Computed values

Formula & Symmetry & Case & Functional & Remark & Formation energy with Fermi level at valence band top (charge +2) [eV] & Formation energy with Fermi level at valence band top (charge 0) [eV] \\
\hline
TmAgSe$_{2}$ & P2$_{1}$2$_{1}$2$_{1}$ & missing Se atom, at (0.23, 0.58, 0.73) on Wyckoff site 4a, growth optimized to form this defect & r2SCAN with HSE06 band edges & further charges may be stable & 1.31 & 2.47 \\